Computed values

formula & symmetry & theory & remark & alloy formation enthalpy from the P4mm parent compounds CsRbLi₂Te₂ and KRbLi₂Te₂ [meV per atom] \\
\hline
CsKRb2Li4Te4 & I4mm & HISS+SOC & doubtful: it includes the strain energy of another functional's geometry & 1.906 \\